formula & space group & system & method & result \\
\hline
BiInSe2 & R3m & at 300 K & r2SCAN+rVV10 & median speed of heat-carrying phonons along the highest-κ direction 1.0 km s⁻¹; median phonon lifetime (heat-carrying modes, κ$_{max}$ direction) 8.6 ps \\
SiTe2 & P21/c & at 300 K & r2SCAN+rVV10 & median speed of heat-carrying phonons along the highest-κ direction 0.96 km s⁻¹; median phonon lifetime (heat-carrying modes, κ$_{max}$ direction) 14 ps \\
calcium iron gallium oxide CaFeGaO$_{4}$ & No. 63 & at 300 K & r2SCAN+U & median speed of heat-carrying phonons along the highest-κ direction 3.3 km s⁻¹; median phonon lifetime (heat-carrying modes, κ$_{max}$ direction) 8.8 ps \\
Li2Ba2US5 & C2/m & at 600 K & r2SCAN & median speed of heat-carrying phonons along the highest-κ direction 1.8 km s⁻¹; median phonon lifetime (heat-carrying modes, κ$_{max}$ direction) 5.6 ps \\
MgB$_{2}$O$_{4}$ & No. 60 & at 300 K & r2SCAN & v$_{median}$ of heat carriers along the axis of smallest κ 2.3 km s⁻¹; median relaxation time of heat-carrying phonons along the lowest-κ direction 2.0 ps \\
CaZnSi$_{2}$O$_{6}$ clinopyroxene & - & at 300 K & r2SCAN & v$_{median}$ of heat carriers along the axis of smallest κ 2.7 km s⁻¹; median relaxation time of heat-carrying phonons along the lowest-κ direction 6.7 ps \\
LiNbO2 & P63/mmc & at 600 K & r2SCAN & v$_{median}$ of heat carriers along the axis of smallest κ 3.2 km s⁻¹; median relaxation time of heat-carrying phonons along the lowest-κ direction 3.1 ps \\
CuFeAsO$_{6}$ & No. 15 & at 300 K & r2SCAN+U & median speed of heat-carrying phonons along the highest-κ direction 3.1 km s⁻¹; median phonon lifetime (heat-carrying modes, κ$_{max}$ direction) 10 ps \\
sodium copper oxide NaCu$_{2}$O$_{2}$ & No. 62 & at 300 K & r2SCAN & median speed of heat-carrying phonons along the highest-κ direction 2.0 km s⁻¹; median phonon lifetime (heat-carrying modes, κ$_{max}$ direction) 9.2 ps \\
Sc$_{2}$CF$_{2}$ & No. 166 & at 300 K & r2SCAN+rVV10 & median speed of heat-carrying phonons along the highest-κ direction 3.9 km s⁻¹; median phonon lifetime (heat-carrying modes, κ$_{max}$ direction) 7.5 ps \\
calcium aluminum phosphide Ca$_{3}$AlP$_{3}$ & No. 62 & at 600 K & r2SCAN & median speed of heat-carrying phonons along the highest-κ direction 2.1 km s⁻¹; median phonon lifetime (heat-carrying modes, κ$_{max}$ direction) 2.0 ps \\
yttrium aluminum selenide YAlSe$_{3}$ & No. 36 & at 300 K & r2SCAN+rVV10 & v$_{median}$ of heat carriers along the axis of smallest κ 1.0 km s⁻¹; median relaxation time of heat-carrying phonons along the lowest-κ direction 58 ps \\
lithium tungsten oxide Li$_{2}$W$_{2}$O$_{7}$ & No. 2 & at 300 K & r2SCAN & v$_{median}$ of heat carriers along the axis of smallest κ 1.6 km s⁻¹; median relaxation time of heat-carrying phonons along the lowest-κ direction 27 ps \\
calcium iron nitride Ca$_{3}$Fe$_{2}$N$_{4}$ & No. 44 & at 300 K & r2SCAN & median speed of heat-carrying phonons along the highest-κ direction 2.7 km s⁻¹; median phonon lifetime (heat-carrying modes, κ$_{max}$ direction) 4.0 ps \\
strontium calcium aluminum phosphide Sr$_{2}$CaAl$_{2}$P$_{4}$ & No. 12 & at 600 K & r2SCAN & v$_{median}$ of heat carriers along the axis of smallest κ 2.4 km s⁻¹; median relaxation time of heat-carrying phonons along the lowest-κ direction 5.4 ps \\
cadmium vanadium oxide CdVO$_{3}$ & No. 62 & at 600 K & r2SCAN+U & v$_{median}$ of heat carriers along the axis of smallest κ 1.5 km s⁻¹; median relaxation time of heat-carrying phonons along the lowest-κ direction 4.1 ps \\
Ta$_{4}$AlC$_{3}$ MAX phase & - & at 600 K & r2SCAN & median speed of heat-carrying phonons along the highest-κ direction 1.6 km s⁻¹; median phonon lifetime (heat-carrying modes, κ$_{max}$ direction) 20 ps \\
gallium chromium selenide GaCrSe$_{3}$ & No. 36 & at 600 K & r2SCAN+rVV10 & v$_{median}$ of heat carriers along the axis of smallest κ 1.3 km s⁻¹; median relaxation time of heat-carrying phonons along the lowest-κ direction 55 ps \\
DySBr & No. 59 & at 300 K & r2SCAN+rVV10 & v$_{median}$ of heat carriers along the axis of smallest κ 0.70 km s⁻¹; median relaxation time of heat-carrying phonons along the lowest-κ direction 15 ps \\
CaScS2F & P4/nmm & at 600 K & r2SCAN & median speed of heat-carrying phonons along the highest-κ direction 2.5 km s⁻¹; median phonon lifetime (heat-carrying modes, κ$_{max}$ direction) 1.7 ps \\
tetradymite-type Bi$_{2}$Te$_{2}$Se & - & at 300 K & r2SCAN+rVV10 & median speed of heat-carrying phonons along the highest-κ direction 1.1 km s⁻¹; median phonon lifetime (heat-carrying modes, κ$_{max}$ direction) 24 ps \\
sodium manganese oxide Na$_{4}$Mn$_{2}$O$_{5}$ & No. 70 & at 600 K & r2SCAN+U & v$_{median}$ of heat carriers along the axis of smallest κ 2.8 km s⁻¹; median relaxation time of heat-carrying phonons along the lowest-κ direction 2.3 ps \\
magnesium indium aluminum fluoride MgInAlF$_{6}$ & No. 149 & at 300 K & r2SCAN & median speed of heat-carrying phonons along the highest-κ direction 1.8 km s⁻¹; median phonon lifetime (heat-carrying modes, κ$_{max}$ direction) 1.1 ps \\
manganese vanadium sulfide Mn$_{2}$VS$_{6}$ & No. 12 & at 300 K & r2SCAN+rVV10 & median speed of heat-carrying phonons along the highest-κ direction 3.2 km s⁻¹; median phonon lifetime (heat-carrying modes, κ$_{max}$ direction) 29 ps \\
copper vanadium oxide Cu$_{3}$V$_{2}$O$_{8}$ & No. 14 & at 600 K & r2SCAN & v$_{median}$ of heat carriers along the axis of smallest κ 1.5 km s⁻¹; median relaxation time of heat-carrying phonons along the lowest-κ direction 4.6 ps \\
BiMnSe$_{2}$I & No. 12 & at 300 K & r2SCAN+rVV10 & median speed of heat-carrying phonons along the highest-κ direction 1.1 km s⁻¹; median phonon lifetime (heat-carrying modes, κ$_{max}$ direction) 6.9 ps \\
omega-phase Zr & - & at 300 K & r2SCAN & v$_{median}$ of heat carriers along the axis of smallest κ 1.8 km s⁻¹; median relaxation time of heat-carrying phonons along the lowest-κ direction 9.4 ps \\
NaInSi$_{2}$O$_{6}$ clinopyroxene & - & at 600 K & r2SCAN & v$_{median}$ of heat carriers along the axis of smallest κ 2.8 km s⁻¹; median relaxation time of heat-carrying phonons along the lowest-κ direction 3.4 ps \\
yttrium tungsten nitride YWN$_{3}$ & No. 11 & at 300 K & r2SCAN & median speed of heat-carrying phonons along the highest-κ direction 2.5 km s⁻¹; median phonon lifetime (heat-carrying modes, κ$_{max}$ direction) 9.0 ps \\
potassium calcium thorium selenide K$_{2}$CaThSe$_{4}$ & No. 10 & at 300 K & r2SCAN+rVV10 & median speed of heat-carrying phonons along the highest-κ direction 1.4 km s⁻¹; median phonon lifetime (heat-carrying modes, κ$_{max}$ direction) 11 ps \\
rutile IrO$_{2}$ & - & at 300 K & r2SCAN & v$_{median}$ of heat carriers along the axis of smallest κ 2.6 km s⁻¹; median relaxation time of heat-carrying phonons along the lowest-κ direction 55 ps \\
lithium vanadium oxide LiVO$_{2}$ & No. 12 & at 300 K & r2SCAN+U & v$_{median}$ of heat carriers along the axis of smallest κ 2.8 km s⁻¹; median relaxation time of heat-carrying phonons along the lowest-κ direction 5.1 ps \\